Computed values

Q: What does rev-vdW-DF2 give for MoCrO6 [P21/m]?
A: The average Cr-site bond length (5 nearest neighbors) is 1.803 Å.